According to optB88-vdW, the (100) face of orthorhombic Si2CN4 (Aea2) (11.1-Å-thick slab) has a VBM depth below vacuum of 6.73 eV.
According to PET-OMAD-S (machine-learned potential), Sn incorporated on the Al sublattice (Sn_{Al}) (site 2 of 5) in monoclinic GaAl5Sb6 (Pm) (1/10 substitution) has a substitution energy E_sub of 0.42 eV.
At the DFT-PBE level, monoclinic ordered Cd0.8Hg0.2Te0.4Se0.6 (Cm) (remark: doubtful: it includes the strain energy of another functional's geometry) shows an enthalpy of formation of -0.47 eV/atom.
At the r2SCAN+D3(BJ) level, Cl substituting for S (next to 3 Nb) in NbMoSSe3 (P3m1) (1 in 6) shows a substitution energy E_sub of -0.70 eV.
According to DFT (r2SCAN), a neutral As vacancy (site 6 of 7) in GaAl6As7 (Cm) (42-atom cell) has a largest on-site spin moment of 0.090 μB.
At the PBE0@PBE level, a (110) thin film of InAs (t ≈ 9 Å, outermost As atoms replaced with N) shows a computed minimum vertical band gap of 0.658 eV.
At the DFT-PBE level, WC-type ZrTe (remark: doubtful) shows a D(E) averaged from about 0.2 eV below to about 0.2 eV above EF of 0.164 states/eV per atom.
According to DFT-PBEsol, the (110) surface of FeCoB (Fmmm) (3.5 Å film) has a surface energy σ of 2.96 J/m².